Calculated properties

| Compound | Space group | Case | Theory | Calculated band gap [eV] | observed |
|---|---|---|---|---|---|
| CaNbVO6 | P-1 | 33% unlike-species pairs, P-1 ordering | Hartree-Fock | 13.14 | - |
| Hg2SnSiP4 | Aem2 | - | evGW0@r²SCAN | 0.58 | - |
| Ba2GaSnAs | P21/m | - | PBEsol | 0.00 | - |
| B8 MgTe | - | -1% axial strain in the [11-20] direction | HSE06 | 1.49 | unstrained MgTe (phase not stated): band gap 3.49 eV |